{"compound": "orthorhombic vanadium nickel platinum silicide VNiPtSi3", "space_group": "I212121, orthorhombic", "method": "optPBE-vdW", "remark": "doubtful: it includes the strain energy of another functional's geometry", "formation energy [eV/atom]": -0.3}
{"compound": "monoclinic Ag2CdSiSe2Te2", "space_group": "C2, monoclinic", "method": "HSE06", "remark": "doubtful: it includes the strain energy of another functional's geometry", "formation energy [eV/atom]": -0.4}
{"compound": "tetragonal Sr-Rh-Sn compound SrRhSn", "space_group": "P4/nmm, tetragonal", "method": "HSE06", "remark": "doubtful: it includes the strain energy of another functional's geometry", "formation energy [eV/atom]": -0.7}
{"compound": "tetragonal Zr-Ru-Pd-Ga compound ZrRuPdGa", "space_group": "I-4m2, tetragonal", "method": "r2SCAN+D3(BJ)-ATM", "formation energy [eV/atom]": -0.7}
{"compound": "TiTaNb2N4", "space_group": "P4mm", "method": "r2SCAN", "formation energy [eV/atom]": -1.3}
{"compound": "tetragonal LaFeCN", "space_group": "P4/nmm, tetragonal", "method": "BLYP", "remark": "doubtful: it includes the strain energy of another functional's geometry", "formation energy [eV/atom]": -0.6}
{"compound": "orthorhombic Pt-Co-Rh-Al compound PtCo2Rh3Al6", "space_group": "Cmmm, orthorhombic", "method": "GAM", "remark": "doubtful: it includes the strain energy of another functional's geometry", "formation energy [eV/atom]": -0.8}
{"compound": "monoclinic scandium cobalt antimonide Sc4CoSb", "space_group": "C2/c, monoclinic", "method": "r2SCAN", "formation energy [eV/atom]": -0.5}
{"compound": "tetragonal Mo-Ni compound MoNi4", "space_group": "I4/m, tetragonal", "method": "LDA", "remark": "doubtful: it includes the strain energy of another functional's geometry", "formation energy [eV/atom]": -0.1}
{"compound": "orthorhombic CdZnHg2STe3", "space_group": "Amm2, orthorhombic", "method": "r2SCAN", "formation energy [eV/atom]": -0.4}
{"compound": "cubic Ba-Pd-Ga compound BaPdGa", "space_group": "P213, cubic", "method": "HSE06", "remark": "doubtful: it includes the strain energy of another functional's geometry", "formation energy [eV/atom]": -0.7}
{"compound": "orthorhombic CdGePAs", "space_group": "I212121, orthorhombic", "method": "MACE-MPA-0 (machine-learned potential)", "formation energy [eV/atom]": -0.1}